According to r2SCAN, V4MoAl (P4/mmm) (6 GPa) has a lattice parameter a of 3.047 Å, a c-axis length of 8.713 Å, a volumetric mass density of 6.705 g cm⁻³, an average nearest-neighbor distance of 2.564 Å, a shortest Al nearest-neighbour distance of 2.631 Å and a distance from Al to its farthest first-shell neighbor of 3.047 Å.